First-principles data

formula & case & functional & remark & result \\
\hline
Cl⁻ formation from gaseous NH$_2$Cl by electron-induced ion-pair dissociation, leaving NH$_2$⁺ & - & r2SCAN-D4//ωB97X-D3(BJ) & not checked against measurements & 0 K thermochemical limit for the reaction 9.96 eV \\
low-density a-InGaZnO$_4$ model with ρ = 5.53 g·cm⁻³ & nearest metal to an H on metal at an O vacancy holding one H (charge +1) & HSE06 ΔSCF on r2SCAN geometries & not checked against measurements; a learned potential made the glass; some sites include a lasting rearrangement of the glass & Ga 2p XPS BE shift variability between sites where the probed atom is Ga (1 SD, n = 14) 0.40 eV; Zn 2p XPS BE shift variability between sites where the probed atom is Zn (1 SD, n = 4) 0.20 eV \\
β-Si3N4(0001) with 6.0 NH2 and 6.0 NH per nm² & band of the Si-N stretch of NH2 bonded to Hf and Si (mixed with the motion of the slab's own bonds; one mode per cell) at the reacting site after the step N-H* + Hf(NMe2)4 → N-Hf(NMe2)3* + HNMe2, 1.5 nm² cell & PBEsol & not checked against measurements; the product may have lower forms; rough, from few k-points & total in-plane IR intensity per cell (both components added) 22 km/mol \\
P–Ag pair (neutral atoms, isolated) & lowest-energy state found, separate α and β spatial orbitals & scalar-relativistic ωB97M-V & unlike r2SCAN's & excess of α over β electrons at an interatomic distance of 0.8 Å 0.00 \\
bare Mo(110) & MoCl5 adsorbed on a full inhibitor layer of butanal (bound by butanal → C4H7O* + ½ H2; 5.9 per nm²), 1.54 nm² cell, gas at 10 Pa & transition-state theory on r2SCAN+rVV10 & not checked against measurements; each molecule is taken to wait as the bound ion; it binds more strongly between the inhibitors; the adsorbed precursor is ionized, so this holds only at about one per cell; with estimated vibrations & log10(equilibrium coverage) of the molecularly adsorbed species at 400 °C, as a fraction of sites and with reactions neglected -1.2 \\
silicon dangling bond with two O back-bonds and one Si back-bond near the SiO$_2$/Si(110) interface & 1.4 Å into the amorphous SiO2 from interface 1, total charge -1, reaction: Si-H + H in a bond of the channel → bare Si + H2 & r²SCAN & one path at one site in one model; the bonds that change differ from those named; the products have a lower arrangement; only H's modes are counted; the same calculation in HSE06 missed its lab check & ΔZPE of the forward barrier for H -0.126 eV; forward-barrier shift from zero-point motion with deuterium -0.089 eV; zero-point shift of the backward barrier, protium -0.098 eV; ΔE$_{ZPE}$,rev (D) -0.069 eV; ZPE correction to ΔE$_{rxn}$ with ordinary hydrogen (protium) -0.028 eV; ΔE$_{ZPE}$ (reaction, D) -0.020 eV \\
NbBr$_3$(ads) on NbSi$_2$(10-12) with Si termination & - & optB88-vdW//rev-vdW-DF2 & the same calculation in rev-vdW-DF2 missed its lab check on binding energies; the surface itself rearranges & Gibbs free energy change on adsorption (harmonic) at 200 °C and 10 Pa -2.96 eV; Gibbs free energy change on adsorption (harmonic) at 300 °C and 10 Pa -2.66 eV; Gibbs free energy change on adsorption (harmonic) at 400 °C and 10 Pa -2.36 eV \\
polar o-phase of HfO$_2$ (Pca2₁) & (011)-oriented film, 0% biaxial strain & LDA & not checked against measurements & a-axis lattice constant 5.182 Å; b-axis lattice constant 4.977 Å; c lattice parameter 4.997 Å \\
SiO$_2$ (amorphous, ordinary density, from bond switching) & one N2 molecule, closest guest–host pair N···O at 2.61 Å, in one cell's bottleneck, bounded by a ring of 10 Si plus 10 O and centred 2.62 Å from the nearest atom of the glass without the guest & r2SCAN+rVV10 & the glass is a bond-switching model & hopping distance for the barrier crossing 6.3 Å; maximum net displacement of a glass atom in the jump over the barrier 0.1 Å; migration energy E$_m$ for that individual jump from its shallower side, computed with coarser settings 0.37 eV; energy barrier for that single jump from its lower-energy side at coarser settings 0.45 eV \\
Ga vacancy near the interface of Al2O3 on GaN(0001) & 4.2 Å into the GaN from interface 2 (N-face (000-1) GaN against Al$_2$O$_3$), site bonded to 4 N & HISS & one site in one model; a metastable level in HSE06; the defect moves or rebonds away from this site; includes a wider rearrangement of the stack; not converged with the cell's size; the same calculation in HSE06 missed its lab check & +3/+2 CTL relative to the GaN VBM 1.56 eV \\
non-crystalline Ga-Zn oxide of metal composition Ga:Zn = 1:5 & H atom (neighbours Zn at 1.81 Å (which has 3 O), Zn at 1.83 Å (2 O), Zn at 1.84 Å (3 O); nearest O at 2.83 and 2.91 Å) at an O vacancy holding one H (charge -1; as H on metal; the missing O was bonded to 4 Zn; nearest metals Zn at 1.8 Å, Zn at 1.8 Å, Zn at 2.2 Å, Zn at 2.7 Å and Zn at 3.3 Å) & LAK on r2SCAN geometries & such values missed their lab check, which had only other elements; a learned potential made the glass; metals trap two of the electrons, and in HSE06 such forms are almost never as stable as charge +1 & ²H C_Q -0.039 MHz; η (EFG) 0.15 \\
HfCl$_4$ adsorbed on the clean, buckled-dimer Si(100)-p(2×2) surface & associative (non-dissociative) adsorption at 0.85 nm⁻² & RPA@PBEsol//r2SCAN+rVV10 & not checked against measurements; at best metastable, as a reacted form is lower in r2SCAN+rVV10 & binding energy to the surface (negative if bound) -1.43 eV \\
reaction AlF* + H* → Al* + HF* on Al-terminated γ-TiAl(110) & - & RPBE//rev-vdW-DF2 & the saddle has no imaginary mode on a rigid slab & energy barrier measured from the isolated adsorbed reactants 2.60 eV \\
interstitial H in amorphous In-Ga-Zn oxide (In:Ga:Zn = 3:1:1) & 168-atom sample no. 5, Fermi level at the conduction band minimum, against ½H2 & HSE06 (relaxed in HSE06) & a learned potential made the glass; the activation energy is too high, to judge by measurements & ΔE$_f$(min) + ΔE$_m$(long-range) for charge state +1 0.20 eV \\
otherwise H-passivated 4H-SiC(000-1) surface with bilayer-high steps & reaction SiH3CH3(g) → SiH2CH3* + H* (dissociative adsorption; SiH2CH3 goes to the C atom and H to the Si atom) at an atom of a step's edge and the lower terrace's nearest (bare Si and bare C), surface cell area 2.62 nm² & r2SCAN+rVV10 & the saddle may be that of another motion & R(Si-C) in the transition-state geometry, new bond 3.47 Å; R(H-Si) in the transition-state geometry, new bond 1.75 Å; TS bond length of the Si–H bond that is cleaved 1.55 Å; lower bound on the imaginary frequency of the transition state 42 cm^-1 \\
Kr–Os pair (neutral atoms, isolated) & lowest electronic state found, relative to the separated-atom limit & scalar-relativistic ωB97M-V & not checked against measurements; lacks spin-orbit coupling, which matters here & pair potential V(r) at r = 1.8 Å 7.721 eV; pair potential V(r) at r = 2 Å 3.438 eV; pair potential V(r) at r = 2.2 Å 1.818 eV; pair potential V(r) at r = 2.4 Å 1.081 eV; pair potential V(r) at r = 2.6 Å 0.619 eV; pair potential V(r) at r = 2.8 Å 0.363 eV \\
gas-phase dissociative electron attachment e⁻ + CF3CF=CHF → CHF=CF⁻ + CF3 & parent molecule: (Z)-1,2,3,3,3-pentafluoropropene & B2GP-PLYP-D3(BJ)//ωB97X-D3(BJ) & not checked against measurements & 0 K thermochemical limit for the reaction 2.64 eV \\
interstitial N in a stack of monoclinic HfO$_2$(010) between TiN(001) electrodes with 7.5 extra O per nm² & in the terminating plane of the electrode at interface 1, density 9.4×10¹³ cm⁻² & HSE06 & one site in one model; only its sign was checked against measurements & ΔSBH for electrons (positive = increase in effective work function) 0.10 eV \\
amorphous In-Ga-Zn-O (In:Ga:Zn = 1:3:6) & O atom (bonded to 1 In and 2 Zn at 1.95 to 2.03 Å), defect-free quenched configuration #4 & r²SCAN & such values missed their lab check; a learned potential made the glass & C_Q(¹⁷O) 6.03 MHz; η (EFG) 0.28 \\
clean (111) surface of rhodium & C atom (in C4H10AlO; bonded to H, O and 2 C) of reacted AlMe2(OiPr) (split into C4H10AlO (on Rh) and CH3 (on Rh)), θ = 1.01 nm⁻² & r2SCAN ΔSCF on r2SCAN+rVV10 geometries & not checked against measurements; other products may be lower & core-level C 1s binding-energy shift (relative to C bonded to H, O and 2 C in gaseous AlMe2(OiPr), after adding the adsorbate-free surface's work function) -0.57 eV; initial-state part of the C 1s shift (relative to C bonded to H, O and 2 C in gaseous AlMe2(OiPr), after adding the adsorbate-free surface's work function) 1.40 eV; final-state (screening) part of the C 1s shift (relative to C bonded to H, O and 2 C in gaseous AlMe2(OiPr), after adding the adsorbate-free surface's work function) -1.97 eV \\
gas-phase dissociative ionization e⁻ + HfCpMe → HfCp⁺ + CH3 + 2 e⁻ & - & CCSD(T)//ωB97X-D3(BJ) & not checked against measurements; a ground state's spin is unsure & 0 K thermochemical limit for the reaction 9.11 eV \\
substitutional Ta at the Ir site 2.3 Å below the Al/Ir-terminated IrAl(110) surface & - & rev-vdW-DF2 & this method missed its lab check on pure metals & E$_{sub}$ (Ta replacing Ir, solid Ta and Ir as references) 1.53 eV; seg. energy (ref. like site at depth 4.4 Å, negative favors this site) -1.36 eV \\
amorphous In-Ga-Zn-O (In:Ga:Zn = 2:1:2) & O atom (bonded to 2 In and 2 Zn at 1.95 to 2.23 Å), defect-free quenched configuration #3 & r²SCAN & such values missed their lab check; a learned potential made the glass & C_Q(¹⁷O) 1.95 MHz; η (EFG) 0.79 \\
bare ruthenium(0001) & reaction Hf(NMe2)4 → C8H23HfN4* + H* (by C-H scission; Hf(NMe2)4 = tetrakis(dimethylamido)hafnium) at a full inhibitor layer of trimethylamine (bound by NMe3 → C3H8N* + ½ H2; 3.2 per nm²), less one molecule per cell,, surface cell area 1.57 nm², p = 10 Pa & transition-state theory on optB88-vdW//r2SCAN+rVV10 & not checked against measurements; assumes that the H is carried off; with estimated vibrations & log10 of net reaction events per site per second at 150 °C, disregarding competing reactions -1.7; log10 of net reaction events per site per second at 250 °C, disregarding competing reactions -2.7; log10 of net reaction events per site per second at 350 °C, disregarding competing reactions -3.3 \\